DFT results

| crystal | space group | method | remark | excess enthalpy over a mechanical mixture of Immm Pb2CdSe3 and Immm Pb2CdTe3 [meV per atom] |
|---|---|---|---|---|
| monoclinic Cd2 Pb4 Se1 Te5 | C2/m, #12 | DFT-PBEsol | doubtful: the cell and its end members may not have kept one structure | 7.264 |